First-principles data

Q: What does hybrid DFT (HSE06) give for an O vacancy near the interface of amorphous SiO2 on amorphous InGaZnO4 (1.6 Å into the amorphous SiO2 from interface 1) (remark: one site in one model; shallow levels aren't counted)?
A: The Fermi-level-independent charge state in the band gap of amorphous InGaZnO₄ is 2 e.